{"compound": "Pt solute atom at the Σ3 (111) symmetric tilt grain boundary about [1-10] in fcc Cu", "system": "one solute atom per 0.66 nm²", "method": "DFT-PBEsol", "remark": "the same calculation in r2SCAN missed its lab check", "segregation energy from a substitutional site in bulk Cu (negative if bound) (most stable site) [eV]": 0.02}